cubic Ca3LaAsSe3 (space group No. 217) / r2SCAN+rVV10 / formation enthalpy: -2.2 eV atom⁻¹
rhombohedral KNb3Mo2O14 (space group No. 166) / HSE06 / formation enthalpy: -2.4 eV atom⁻¹
rhombohedral LiGe2(AsO4)3 (space group No. 167) / r2SCAN+rVV10 / formation enthalpy: -1.6 eV atom⁻¹
triclinic ordered Cs0.5Na0.5AlTeS (space group No. 2) / r2SCAN+rVV10 / formation enthalpy: -1.2 eV atom⁻¹
hexagonal Hf2N2Te (space group No. 194) / HSE06 / formation enthalpy: -1.5 eV atom⁻¹
Cu3RuO6 (space group R-3) / r2SCAN / formation enthalpy: -0.8 eV atom⁻¹
tetragonal Ba2MgNb4O9 (space group No. 123) / r2SCAN / formation enthalpy: -2.7 eV atom⁻¹
trigonal ordered AuIn0.5Ga0.5O2 (space group No. 164) / HSE06 / formation enthalpy: -1.0 eV atom⁻¹
trigonal As (space group No. 164) / r2SCAN+rVV10 / formation enthalpy: 0.0 eV atom⁻¹; vs measured: As (yellow): formation enthalpy 14.6 kJ/mol, or 0.151 eV/atom (relative to grey arsenic)
rhombohedral CaLaO2 (space group No. 166) / r2SCANh / formation enthalpy: -3.0 eV atom⁻¹
triclinic Na2Li2Sr2CaSi2N6 (space group No. 1) / r2SCAN / formation enthalpy: -0.9 eV atom⁻¹
monoclinic Zn2Al2Se5 (space group No. 4) / HSEsol / formation enthalpy: -0.9 eV atom⁻¹